Simulation summary

Task: estimate the scalar-relativistic ωB97M-V result for the titanium–palladium neutral-atom pair in isolation (lowest potential curve found, separated-atom asymptote set to zero) (remark: not checked against measurements).
Answer: interatomic potential energy U(r) at r = 2 Å -1.074 eV

Task: estimate the scalar-relativistic PBE0 result for the argon–hafnium neutral-atom pair in isolation (lowest potential curve found, separated-atom asymptote set to zero) (remark: not checked against measurements).
Answer: interatomic potential energy U(r) at r = 0.7 Å 564.1 eV, interatomic potential energy U(r) at r = 0.8 Å 346.8 eV and interatomic potential energy U(r) at r = 0.9 Å 217.4 eV